Simulation summary

| crystal | space group | system | functional | remark | result |
|---|---|---|---|---|---|
| monoclinic HfO2 | P21/c | interstitial Hf, net spin 1 μB at charge +3 and 0 μB at charge +2 | HISS + one-dimensional multiphonon theory with HSE06 coupling | other routes probably dominate; such values missed their lab check badly, and real capture can be far faster | electron trapping cross-section at 300 K, direct multiphonon mechanism, trap charge +3 before capture 5.1e-17 cm² |
| 4H-SiC | P6<sub>3</sub>mc, #186 | vacancy-B pair (VSi–BSi), on the hexagonal site of Si and the hexagonal site of Si, net spin 1 μB at charge 0 and 0 μB at charge -1 | HSE06 + one-dimensional multiphonon theory | the same atoms are lower as another defect; may be a broken-symmetry spin state; the spin is unsure; from an extrapolated curve; other routes probably dominate; near or past the s-wave limit, so it only shows fast capture; such values missed their lab check badly, and real capture can be far faster | σ<sub>p</sub>(T = 300 K) for direct multiphonon capture of a hole at a defect of charge -1 3.1e-15 cm²; σ<sub>p</sub>(T = 150 K) for direct multiphonon capture of a hole at a defect of charge -1 5e-15 cm²; σ<sub>p</sub>(T = 450 K) for direct multiphonon capture of a hole at a defect of charge -1 3e-15 cm²; hole capture coefficient C<sub>p</sub> at 300 K by direct multiphonon capture, initial charge state -1 2.9e-08 cm³/s; E<sub>a</sub>(σ<sub>p</sub>) near 300 K, q = -1 before capture -0.01 eV |